Simulation summary

Formula  Space group  Functional  Remark  E_form [eV/atom]
Zr4N2SbS  P-6m2, no. 187  GGA-PBEsol  -  -1.5
Y2SeH4  R-3m, no. 166  vdW-DF-C09  -  -1.2
NbRh2  Fd-3m, no. 227  r2SCAN-L  -  -0.2
CaHfPb2O6  F-43m, no. 216  LDA  doubtful: it includes the strain energy of another functional's geometry  -2.3
VRe8  I4/mmm, no. 139  PET-OMAD-S (machine-learned potential)  -  0.2
Nb3MoAl2B2  P3m1, no. 156  PET-OMat-S (machine-learned potential)  -  -0.4
FeCo2Ir2ZnGa2  Fmm2, no. 42  HSE  doubtful: it includes the strain energy of another functional's geometry  -0.4
Hf4Ir3Au  Pm, no. 6  HSE  -  -0.9